Calculated properties

elementary step C2H4* + * → CH2CH* + H* on Ru(10-15) by harmonic transition-state theory on optB88-vdW//rev-vdW-DF2 (remark: the same calculation in rev-vdW-DF2 missed its lab check on barriers) => base-10 logarithm of the forward reaction rate constant in s⁻¹ at 200 °C 8.5, base-10 logarithm of the forward reaction rate constant in s⁻¹ at 300 °C 9.3, base-10 logarithm of the forward reaction rate constant in s⁻¹ at 400 °C 9.9, log₁₀(k_−1/s⁻¹), reverse step, per site with θ = 1 for each reacting adsorbate, T = 300 °C 8.9, log10 of the reactive uptake coefficient per gas-surface collision at T = 300 °C 0.0
the reaction CH2C(O)CHNCH2O* + O* → CH2C(O)CHNCHO* + OH* on Cu(111) by harmonic transition-state theory on r²SCAN+rVV10//rev-vdW-DF2 (remark: the same calculation in rev-vdW-DF2 missed its lab check on barriers) => log10 of the site-normalized forward rate constant in s⁻¹ at unit coverages, 200 °C 4.2, log10 of the site-normalized forward rate constant in s⁻¹ at unit coverages, 300 °C 5.8, log10 of the site-normalized forward rate constant in s⁻¹ at unit coverages, 400 °C 6.9, log₁₀(k_−1/s⁻¹), reverse step, per site with θ = 1 for each reacting adsorbate, T = 300 °C -1.1
reaction CH3NCH* + O* → CH3NC* + OH* on the Mo(321) surface by harmonic transition-state theory on optB88-vdW//rev-vdW-DF2 (remark: the same calculation in rev-vdW-DF2 missed its lab check on barriers) => log10 of the site-normalized forward rate constant in s⁻¹ at unit coverages, 200 °C -0.5, log10 of the site-normalized forward rate constant in s⁻¹ at unit coverages, 300 °C 1.9, log10 of the site-normalized forward rate constant in s⁻¹ at unit coverages, 400 °C 3.6, log₁₀(k_−1/s⁻¹), reverse step, per site with θ = 1 for each reacting adsorbate, T = 300 °C 4.2
reaction of adsorbed SiN(CH3)2 with adsorbed H to give adsorbed HN(CH3)2 and adsorbed Si on the Si-terminated (10-12) surface of TaSi2 by harmonic transition-state theory on rev-vdW-DF2 (remark: this method missed its lab check on barriers; the saddle is only one stage's, and another may be higher; DFT didn't follow the whole path) => log10 of the site-normalized forward rate constant in s⁻¹ at unit coverages, 200 °C -1.8, log10 of the site-normalized forward rate constant in s⁻¹ at unit coverages, 300 °C 0.9, log10 of the site-normalized forward rate constant in s⁻¹ at unit coverages, 400 °C 2.7, log₁₀(k_−1/s⁻¹), reverse step, per site with θ = 1 for each reacting adsorbate, T = 300 °C 4.8
surface reaction SiFN(CH3)2(ad) → N(CH3)2(ad) + SiF(ad) on Si-terminated TiSi2(021) (C49 phase, axis order a < c < b) by harmonic transition-state theory on RPBE//rev-vdW-DF2 => base-10 logarithm of the forward reaction rate constant in s⁻¹ at 200 °C 11.9, base-10 logarithm of the forward reaction rate constant in s⁻¹ at 300 °C 12.2, base-10 logarithm of the forward reaction rate constant in s⁻¹ at 400 °C 12.4, log₁₀(k_−1/s⁻¹), reverse step, per site with θ = 1 for each reacting adsorbate, T = 300 °C 9.8
Hf(NH)I2(a) → HfI2(a) + NH(a), HfN(100), Hf/N termination by harmonic transition-state theory on r²SCAN+rVV10//rev-vdW-DF2 (remark: the same calculation in rev-vdW-DF2 missed its lab check on barriers; the program warned about an electronic state) => base-10 logarithm of the forward reaction rate constant in s⁻¹ at 200 °C -11.6, base-10 logarithm of the forward reaction rate constant in s⁻¹ at 300 °C -7.3, base-10 logarithm of the forward reaction rate constant in s⁻¹ at 400 °C -4.2, log₁₀(k_−1/s⁻¹), reverse step, per site with θ = 1 for each reacting adsorbate, T = 300 °C 7.2
elementary step CH3CCHC* + * → CH2CCHC* + H* on Ni(111) by harmonic transition-state theory on r²SCAN+rVV10//rev-vdW-DF2 (remark: the same calculation in rev-vdW-DF2 missed its lab check on barriers) => base-10 logarithm of the forward reaction rate constant in s⁻¹ at 200 °C 9.3, base-10 logarithm of the forward reaction rate constant in s⁻¹ at 300 °C 9.8, base-10 logarithm of the forward reaction rate constant in s⁻¹ at 400 °C 10.2, log₁₀(k_−1/s⁻¹), reverse step, per site with θ = 1 for each reacting adsorbate, T = 300 °C 8.7
the reaction cyclo[CH(Si)CHCHCHCH]* → (Cp)* + Si* on Si-terminated hexagonal MoSi2(10-11) by harmonic transition-state theory on RPBE//rev-vdW-DF2 => base-10 logarithm of the forward reaction rate constant in s⁻¹ at 200 °C 3.3, base-10 logarithm of the forward reaction rate constant in s⁻¹ at 300 °C 5.2, base-10 logarithm of the forward reaction rate constant in s⁻¹ at 400 °C 6.6, log₁₀(k_−1/s⁻¹), reverse step, per site with θ = 1 for each reacting adsorbate, T = 300 °C 8.3
reaction Rh(acac)3* + H* → Rh(acac)2* + Hacac* on Si-terminated MnP-type RhSi(011) (axes b < a < c), Hacac: acetylacetone (enol), acac: acetylacetonate by harmonic transition-state theory on optB88-vdW//rev-vdW-DF2 (remark: the same calculation in rev-vdW-DF2 missed its lab check on barriers; the path may rise further; only an estimate, as no saddle converged) => log10 of the site-normalized forward rate constant in s⁻¹ at unit coverages, 200 °C 4.7, log10 of the site-normalized forward rate constant in s⁻¹ at unit coverages, 300 °C 6.4, log10 of the site-normalized forward rate constant in s⁻¹ at unit coverages, 400 °C 7.6, log₁₀(k_−1/s⁻¹), reverse step, per site with θ = 1 for each reacting adsorbate, T = 300 °C -19.8
reaction NH3* + O* → NH2* + OH* on the Co(0001) surface by harmonic transition-state theory on optB88-vdW//rev-vdW-DF2 (remark: the same calculation in rev-vdW-DF2 missed its lab check on barriers; a lower minimum lies just before the saddle) => log10 of the site-normalized forward rate constant in s⁻¹ at unit coverages, 200 °C 4.1, log10 of the site-normalized forward rate constant in s⁻¹ at unit coverages, 300 °C 5.6, log10 of the site-normalized forward rate constant in s⁻¹ at unit coverages, 400 °C 6.7
Ti(NH3)Cl(ads) → Ti(NH3)(ads) + Cl(ads) on TiN(100) with mixed N/Ti termination by harmonic transition-state theory on rev-vdW-DF2 (remark: this method missed its lab check on barriers) => base-10 logarithm of the forward reaction rate constant in s⁻¹ at 200 °C 1.3, base-10 logarithm of the forward reaction rate constant in s⁻¹ at 300 °C 3.5, base-10 logarithm of the forward reaction rate constant in s⁻¹ at 400 °C 5.1
step with initial state CO* and final state C* + O* on Ir (111) by harmonic transition-state theory on r²SCAN+rVV10//rev-vdW-DF2 (remark: the same calculation in rev-vdW-DF2 missed its lab check on barriers) => base-10 logarithm of the forward reaction rate constant in s⁻¹ at 200 °C -21.8, base-10 logarithm of the forward reaction rate constant in s⁻¹ at 300 °C -15.9, base-10 logarithm of the forward reaction rate constant in s⁻¹ at 400 °C -11.8, log₁₀(k_−1/s⁻¹), reverse step, per site with θ = 1 for each reacting adsorbate, T = 300 °C -4.7, log10 of the reactive uptake coefficient per gas-surface collision at T = 300 °C -11.1